First-principles data

An O atom (bonded to 1 In, 1 Ga and 1 Zn; to 1 In, 1 Ga and 2 Zn without the defect; 3.01 Å from the defect) at interstitial H (charge -1; as H on metal; nearest metals Ga at 1.6 Å, Zn at 1.8 Å, Zn at 2.9 Å, Zn at 3.2 Å and Zn at 3.3 Å) in non-crystalline InGaZnO4 was studied in HSE06 on r²SCAN geometries (remark: such values missed their lab check; a learned potential made the glass; the structure isn't a minimum in HSE06; usually not the lowest form at this charge), where its ¹⁷O quadrupole coupling constant (C_Q) equals 5.62 MHz.